Simulation summary

According to r2SCAN, Mn3FeBe2B4 (space group Amm2) (remark: the magnetic order is undecided) has a largest atom-resolved magnetic moment of 1.30 μB, a saturation magnetic polarisation J_s of 0.00 T, an absolute DOS spin polarization at E_F of 0.00 % and an energetic preference for ferromagnetism over the lowest-lying alternative ordering of -3 meV per magnetic atom.
According to r²SCAN+rVV10, CrIr2O7 (space group P21) (remark: the magnetic order is undecided) has a largest atom-resolved magnetic moment of 0.19 μB, a saturation magnetic polarisation J_s of 0.08 T, an absolute DOS spin polarization at E_F of 10 % and an energetic preference for ferromagnetism over the lowest-lying alternative ordering of 0.0 meV per magnetic atom.